Calculated properties

Ti6AuBi in Pm-3 | r²SCAN | plasma frequency ωp 2.21 eV | r.m.s. Fermi speed 2.17 ×10⁵ m/s | product of electrical resistivity ρ and carrier mean free path λ 22.7 ×10⁻¹⁶ Ω m²